Simulation summary

When ScAl(BO₃)₂ (space group No. 148) is calculated with r²SCAN, the shear modulus of elasticity is 112 GPa and the tensile modulus is 284 GPa.

When marcasite RuP₂ is calculated with r²SCAN, the shear modulus of elasticity is 152 GPa and the tensile modulus is 365 GPa.

When Ba₃MgTe₂S₃ (space group No. 4) is calculated with r2SCAN+rVV10, the shear modulus of elasticity is 13 GPa and the tensile modulus is 31 GPa.

When Ta₂CrCo₂₀B₆ (space group No. 225) is calculated with r²SCAN, the shear modulus of elasticity is 131 GPa and the tensile modulus is 331 GPa.

We ran r2SCAN+U on CaMo₂O₄ (space group No. 62) and found that its shear modulus of elasticity is 72 GPa and its tensile modulus is 190 GPa.

We ran r²SCAN on K₂GaAlSe₄ (space group No. 15) and found that its shear modulus of elasticity is 14 GPa and its tensile modulus is 36 GPa.

When Ti₃TaRe₄ (space group No. 229) is calculated with r²SCAN, the shear modulus of elasticity is 106 GPa and the tensile modulus is 279 GPa.

When Cu₂CdGeSe₃S (space group No. 8) is calculated with r²SCAN, the shear modulus of elasticity is 26 GPa and the tensile modulus is 69 GPa.

When Ca₂SnO₄ (space group No. 26) is calculated with r²SCAN, the shear modulus of elasticity is 63 GPa and the tensile modulus is 163 GPa.

When Zr₂CoNiGeSb (space group No. 160) is calculated with r²SCAN, the shear modulus of elasticity is 86 GPa and the tensile modulus is 215 GPa.

We ran r²SCAN on Zr₂B₂N (space group No. 187) and found that its shear modulus of elasticity is 189 GPa and its tensile modulus is 453 GPa.

We ran r²SCAN on Ba₁₅SrBi₈Al₈O₄₈ (space group No. 216) and found that its shear modulus of elasticity is 94 GPa and its tensile modulus is 232 GPa.

We ran r2SCAN+rVV10 on CaGe₂As₂ (space group No. 166) and found that its shear modulus of elasticity is 45 GPa and its tensile modulus is 107 GPa.

When Cr₃MnB₈ (space group No. 6) is calculated with r²SCAN, the shear modulus of elasticity is 237 GPa and the tensile modulus is 547 GPa.

We ran r²SCAN on WMo3Re4 (space group C2) and found that its shear modulus of elasticity is 134 GPa and its tensile modulus is 354 GPa.

We ran r²SCAN on BaNb3S6 (space group P-62m) and found that its shear modulus of elasticity is 34 GPa and its tensile modulus is 87 GPa.

We ran r²SCAN on Nd₂Zn₆Ge₃ (space group No. 189) and found that its shear modulus of elasticity is 58 GPa and its tensile modulus is 142 GPa.

When Ba₃La₂Ge₂Te₄ (space group No. 160) is calculated with r2SCAN+rVV10, the shear modulus of elasticity is 20 GPa and the tensile modulus is 52 GPa.

When SrCa₆Pd₃O₁₂ (space group No. 13) is calculated with r²SCAN, the shear modulus of elasticity is 55 GPa and the tensile modulus is 141 GPa.

When Nb₃C (space group No. 59) is calculated with r²SCAN, the shear modulus of elasticity is 91 GPa and the tensile modulus is 238 GPa.

When LaZn₁₃ (space group No. 226) is calculated with r²SCAN, the shear modulus of elasticity is 50 GPa and the tensile modulus is 128 GPa.

When AlMoF₆ (space group No. 148) is calculated with r2SCAN+U+rVV10, the shear modulus of elasticity is 39 GPa and the tensile modulus is 89 GPa.

We ran r²SCAN on Li₂Pd₂H₃ (space group No. 123) and found that its shear modulus of elasticity is 43 GPa and its tensile modulus is 111 GPa.

When ZrO (space group No. 12) is calculated with r²SCAN, the shear modulus of elasticity is 86 GPa and the tensile modulus is 221 GPa.

We ran r²SCAN on Mg₁₇HgSi₉ (space group No. 146) and found that its shear modulus of elasticity is 49 GPa and its tensile modulus is 115 GPa.

We ran r2SCAN+U on K₂CuV₂O₇ (space group No. 113) and found that its shear modulus of elasticity is 21 GPa and its tensile modulus is 53 GPa.

We ran r2SCAN+U on La2Mn2O7 (space group Fd-3m) and found that its shear modulus of elasticity is 92 GPa and its tensile modulus is 236 GPa.

We ran r²SCAN on Ba₄Lu₄HfO₁₂ (space group No. 147) and found that its shear modulus of elasticity is 62 GPa and its tensile modulus is 160 GPa.

When ordered Hf₀.₅Zr₀.₅Cl₄ (space group No. 5) is calculated with r2SCAN+rVV10, the shear modulus of elasticity is 10 GPa and the tensile modulus is 26 GPa.

We ran r²SCAN on Sc₅GeSe₅ (space group No. 12) and found that its shear modulus of elasticity is 50 GPa and its tensile modulus is 123 GPa.

We ran r²SCAN on Li₁₁O₆ (space group No. 194) and found that its shear modulus of elasticity is 43 GPa and its tensile modulus is 111 GPa.

When Mg2Pt3O8 (space group R3m) is calculated with r²SCAN, the shear modulus of elasticity is 51 GPa and the tensile modulus is 134 GPa.